compound & space group & case & functional & remark & result \\
\hline
FeCsF₆ & R3̄m, #166 & - & rSCAN & doubtful: it includes the strain energy of another functional's geometry & formation energy from the elements -2.33 eV/atom \\
Pt₂Nb₅Ta₃ & Amm2, #38 & strained +3.6% in shear between [010] and [100] & r2SCAN+SOC & - & near-Fermi-level density of states (DOS, window half-width ≈ 0.2 eV) 1.018 states/eV per atom; E(ε) − E(0) 4.139 meV/atom; shearing stress (τ) 2.246 GPa \\
B2 CuPd & Pm3̄m, #221 & ε_biax = -1% in the (111) plane & HISS & without LO-TO splitting & maximum zone-center phonon frequency (no LO-TO splitting) 222 cm⁻¹ \\
K₄ICl₇ & P1, #1 & - & MS0 & doubtful & conduction-band effective mass 1.33 mₑ \\
AgLuSrSe₃ & Cmcm, #63 & in the SrLaAgSe₃ lattice & r²SCAN & - & relative permittivity εr (electronic contribution, averaged over directions) 6.273; mean long-wavelength refractive index 2.505 \\
FeCaOS & P2₁, #4 & +2.4% (100) biaxial strain, out-of-plane dimension fixed & HISS & - & max. atomic spin moment ms 3.398 Bohr magnetons; E(ε) − E(0) 11.04 meV/atom; average in-plane normal stress (+ tensile, − compressive) 3.939 GPa \\
IrRu & P3m1, #156 & - & LDA & doubtful: it includes the strain energy of another functional's geometry & formation energy from the elements 0.02 eV/atom \\
K₅H₄Cl & Immm, #71 & - & r²SCAN & - & low-frequency dielectric constant 8.1 \\
Y3Au2Ge & P4/mmm & - & PBEsol & - & formation energy from the elements -0.82 eV/atom \\
Cu₂SrO₂ & I4₁/amd, #141 & - & LDA & - & cell volume per atom 13.7 Å³ per atom \\
CdKSb & P6₃/mmc, #194 & - & r²SCAN & - & cell volume per atom 34.6 Å³ per atom \\
Pt₂Ru & C2/m, #12 & - & SevenNet-l3i5 (machine-learned potential) & - & cell volume per atom 15.1 Å³ per atom \\
AlGaN₂ & P4̄m2, #115 & ε_biax = +0.8% in the (001) plane & r²SCAN & - & lattice parameter a 3.165 Å; lattice parameter c 8.775 Å; density 4.712 g/cm³; ⟨dNN⟩ 1.917 Å; minimum first-shell coordination distance d_min of Ga 1.948 Å; d_max from Ga to its first coordination shell 1.954 Å \\
Pd2AgSn & P4/mmm & on the lattice of Au2AgSn & r²SCAN & - & c-axis resistivity scaling figure of merit (ρ0λ) 21.54 10⁻¹⁶ Ω m² \\
AlIn₃ScN₅ & R3m, #160 & - & PET-MAD-S 1.6 (machine-learned potential) & - & cell volume per atom 14.3 Å³ per atom \\
Be3ZnO4 & I-42m & - & LDA & - & calculated VBM–CBM gap 4.63 eV \\
Hf2AlC MAX phase & P63/mmc & - & LDA & - & calculated VBM–CBM gap 0.00 eV \\
CdMgSSe & Pmm2, #25 & - & r²SCAN & - & lattice parameter a 4.173 Å; length of lattice vector b 4.193 Å; lattice parameter c 5.867 Å; density 4.007 g/cm³; ⟨dNN⟩ 2.512 Å \\
SrCu4P2 & R-3m & - & r²SCAN & without LO-TO splitting & maximum zone-center phonon frequency (no LO-TO splitting) 297 cm⁻¹ \\
Sn₃HfS₆Se₂ & C2/m, #12 & - & B3PW91 & - & calculated direct band gap 1.629 eV \\
LaTi2PdRh & Fmm2 & - & TPSS & doubtful: it includes the strain energy of another functional's geometry & formation energy referenced to the I4/mmm phases of LaTi₂Rh₂ and LaTi₂Pd₂ -13.75 meV/atom \\
AgYSe₂ & P3̄m1, #164 & - & PBEsol & - & bulk modulus B 68 GPa \\
MnCo4Pd & P2/m & - & N12 & - & formation energy from the elements 0.10 eV/atom \\
AgRh₂Y₃ & P4/mmm, #123 & in the Sc₃Rh₂Ag lattice & HSE06 & - & calculated VBM–CBM gap 0.00 eV \\
NbTaP₂ & Pmm2, #25 & ε_biax = -0.75% in the (010) plane & HSE06 & - & near-Fermi-level density of states (DOS, window half-width ≈ 0.2 eV) 0.067 states/eV per atom; E(ε) − E(0) 1.946 meV/atom; average in-plane normal stress (+ tensile, − compressive) -2.780 GPa \\
Cu2GeSTeSe & P21 & on the lattice of Cu2SnSTeSe & PET-MAD-S 1.6 (machine-learned potential) & without LO-TO splitting & maximum zone-center phonon frequency (no LO-TO splitting) 270 cm⁻¹ \\
In3Ga3Sb2P4 & Cm & +1.6% biaxial strain in the (001) plane & B3PW91 & - & calculated direct band gap 0.987 eV \\
NiPt₂Ti & I4/mmm, #139 & - & TPSS & - & near-Fermi-level density of states (DOS, window half-width ≈ 0.2 eV) 0.674 states/eV per atom; average Fermi velocity 3.087 10⁵ m/s \\
NbKS₃ & Amm2, #38 & - & LDA & - & calculated VBM–CBM gap 0.00 eV \\
Mg3CdO4 & P3m1 & - & WC & - & cell volume per atom 13.2 Å³ per atom \\
GeSi₂ & I4₁/amd, #141 & -2% strain applied along the [100] axis & PET-OMat-S (machine-learned potential) & - & cell volume per atom 21.1 Å³ per atom \\
SnHfSe₄ & P2/m, #10 & - & HLE17 & - & calculated VBM–CBM gap 0.00 eV \\